Simulation summary

Calculations on the (11-20) surface of rhombohedral Al4C3 (R-3m) (6.7 Å film) with DFT-LDA yield a CBM depth below vacuum of 3.47 eV.
With DFT (PBE), we obtain for a Ga_Ge center in GeSi2 (C2/m, No. 12) (8.33% Ga) a computed max. energy gap near EF of 0.541 eV and a computed energy separation between the highest filled and lowest empty states of 0.000 eV.
With rev-vdW-DF2, we obtain for a 2D sheet of 1T-chromium ditelluride (2 layers) a magnetization M of 0.81 μB per atom.
Calculations on InGaAlN3 (indium gallium aluminum nitride) (P2_1, No. 4) with DFT (PBEsol) yield a relative permittivity εr (electronic contribution, averaged over directions) of 6.018 and a polarization-averaged long-wavelength refractive index of 2.453.
Calculations on a neutral V_Te center (site 2 of 2) in In4Te2SeS (P3m1, No. 156) (32-atom cell, from the pure elements) with MACE-MPA-0 (machine-learned potential) (remark: doubtful: it includes the strain energy of another functional's geometry) yield an E_f of 1.43 eV.
With r²SCAN+D3(BJ)-ATM, we obtain for a C_N center in hexagonal indium nitride (1 in 18) (remark: doubtful: the moment doesn't fit the electron count, so bands are partly filled on this k-mesh) a M_tot per cell of 0.870 Bohr magnetons and a largest local magnetic moment (spin contribution) of 0.234 Bohr magnetons.
Calculations on a 2D sheet of bismuth telluride (Bi2Te3) with DFT (PBEsol) yield an ionization energy of 5.38 eV.
Calculations on MgZnO2 (magnesium zinc oxide) (P4/mmm, No. 123) with r2SCAN meta-GGA yield a computed band gap of 2.12 eV. In the lab, Mg0.5Zn0.5O (alloy) shows a band gap of 4.5 eV (film).